DFT results

CCSD(T)//ωB97X-D3(BJ) run on the gas-phase dissociation BiBr2 → BiBr + Br (remark: not checked against measurements) finished: bond strength (BDE, 0 K) = 2.15 eV
B2GP-PLYP-D3(BJ)//ωB97X-D3(BJ) run on splitting of a free ReO3H molecule into neutral ReO2H and O fragments (remark: not checked against measurements; a ground state's spin is unsure) finished: bond strength (BDE, 0 K) = 6.95 eV
CCSD(T)//ωB97X-D3(BJ) run on gas-phase dissociation InMe3(C2H4) → InMe2(C2H4) + CH3 (remark: not checked against measurements) finished: bond strength (BDE, 0 K) = 2.74 eV
PBE0-D3(BJ)//ωB97X-D3(BJ) run on splitting of a free MoH(CO)3 molecule into neutral Mo(CO)3 and H fragments (remark: not checked against measurements) finished: bond strength (BDE, 0 K) = 1.66 eV
r2SCAN-D4//ωB97X-D3(BJ) run on gas-phase dissociation YCp3 → YCp2 + Cp (remark: not checked against measurements) finished: bond strength (BDE, 0 K) = 3.89 eV
B2GP-PLYP-D3(BJ)//ωB97X-D3(BJ) run on gas-phase dissociation 1,4-C6H4F2 → C6H3F2 (SMILES Fc1[c]cc(F)cc1) + H, parent molecule: 1,4-difluorobenzene (remark: not checked against measurements) finished: bond strength (BDE, 0 K) = 4.91 eV
CCSD(T)//ωB97X-D3(BJ) run on gas-phase dissociation SeH(vinyl) → Se(vinyl) + H (remark: not checked against measurements) finished: bond strength (BDE, 0 K) = 3.11 eV
r2SCAN-D4//ωB97X-D3(BJ) run on splitting of a free SnH2Cl2 molecule into neutral SnH2Cl and Cl fragments (remark: not checked against measurements) finished: bond strength (BDE, 0 K) = 3.84 eV
r2SCAN-D4//ωB97X-D3(BJ) run on gas-phase dissociation SnCl3(dmae) → SnCl2(dmae) + Cl, dmae: 2-dimethylaminoethoxo (remark: not checked against measurements) finished: bond strength (BDE, 0 K) = 3.54 eV
PBE0-D3(BJ)//ωB97X-D3(BJ) run on splitting of a free CF3NF2 molecule into neutral NF2CF2 and F fragments, parent molecule: pentafluoromethylamine (remark: not checked against measurements) finished: bond strength (BDE, 0 K) = 5.21 eV
B2GP-PLYP-D3(BJ)//ωB97X-D3(BJ) run on gas-phase dissociation TeCl(NHMe) → TeCl + NHMe (remark: not checked against measurements) finished: bond strength (BDE, 0 K) = 2.18 eV
B2GP-PLYP-D3(BJ)//ωB97X-D3(BJ) run on the gas-phase dissociation CFI → CI + F (remark: not checked against measurements) finished: bond strength (BDE, 0 K) = 4.84 eV